Simulation summary

PBEsol gives LaNi2GeAs [P4/nmm] a ρ(300 K) for 8 nm × 8 nm wire of 34.4 micro-ohm cm.
HSE06 gives InAl2P3 [Cmc21] a calculated minimum direct energy gap of 2.74 eV, a density ρ of 3.28 g/cm3 and an E_hull (compound itself excluded from the hull) of 4 meV/atom.
AMSET without the carriers' screening of phonons (r2SCAN's bands fitted to HSE06's, with spin-orbit coupling) gives imiterite (Ag2HgS2) a ratio of POP to total scattering rate for electrons in the pristine crystal at T = 600 K of 97 %, an AMSET n-type PF_best/PF_worst at 600 K and the optimal doping for the best axis of 1.8, a (S²σ)_max along the best-performing axis (n-type, T = 600 K, AMSET) of 5.7 μW/(cm K²), an n-type electrical conductivity from AMSET at a carrier density of 10¹⁹ cm⁻³ and T = 600 K of 95 S/cm and an electron mobility at n = 10¹⁹ cm⁻³ and 600 K (AMSET) of 59 cm2/V·s.
r²SCAN predicts that Fe4Ni3 [P-1] has an imaginary part of the interband dielectric function averaged over 800–2500 nm of 22.7, an average 700–1350 nm optical absorption per particle volume for a small spherical nanoparticle in water of 5.4 μm² per μm³ and an average 400–700 nm optical absorption per particle volume for a small spherical nanoparticle in water of 13.9 μm² per μm³.
r²SCAN predicts that Ca2Rh3Sb [R-3m] has a net magnetization of 0.00 Bohr magnetons per atom.
r²SCAN predicts that Ce3Os [Pnma] has a B_0 of 34 GPa.
r2SCAN+rVV10 predicts that BaAg2SiTe4 [I222] has a volume per atom of 31.5 Å³ per atom.
r²SCAN gives the (010) surface of Y2Mo3Ge4 [Pnma] a vacuum work function of 4.05 eV.